Simulation summary

H_i in a-In-Sn-Zn-O (In:Sn:Zn = 1:1:1), charge 0, with H bonded to Zn at 1.75 Å, Zn at 1.76 Å, In at 2.10 Å, and 2.22 Å from the nearest O; r2SCAN (remark: a learned potential made the glass); Bader charge on H -0.37 e
Ta5N6 (P6_3/mcm, no. 193), bound H–vacancy pair, with the vacancy on the N site,, H next to 4 Ta; r2SCAN (remark: the real crystal is probably full of vacancies, unlike this ideal one); Bader charge on H -0.46 e; H Bader volume 5.5 Å3
NbB2 (P6/mmm, no. 191), H_{i} diffusion, at the highest saddle for diffusion in three dimensions, H next to 2 B; r2SCAN (remark: the real crystal is probably full of vacancies, unlike this ideal one); Bader charge on H -0.81 e; H Bader volume 3.6 Å3
substitutional hydrogen on an oxygen site, H_O, in amorphous indium hafnium zinc oxide (In:Hf:Zn = 3:1:2), charge 0, with H bonded to In at 1.81 Å, In at 2.08 Å, and 2.65 Å from the nearest O; r2SCAN (remark: a learned potential made the glass); Bader charge on H -0.42 e